Calculated properties

Compound & System & Functional & Remark & Activation barrier (from the adsorbed state) [eV] & Transition-state energy (relative to the separated reactants) [eV] & Reverse barrier (from the adsorbed products) [eV] \\
\hline
a-SiO$_2$, surface OH number density = 4.1 per nm² & etch step (*O)SiF3 + HF(g) + H2O(g) → *OH + H2O(g) + SiF4(g) (HF breaking the last Si-O back bond, with H2O as the proton's relay; once the site has reacted with 2 HF), at a site where one Si atom starts bonded to F at 1.57, F at 1.57, F at 1.57, O at 1.59 Å, 1.45 nm² cell & ωB97M-V//r2SCAN+rVV10 with a CCSD(T) cluster correction & r2SCAN+rVV10 missed its lab check on barriers; one patch of a glass that a learned potential made; one site of one small amorphous model; the surface is metastable, as it has a lower form & 0.68 & -0.62 & 0.32 \\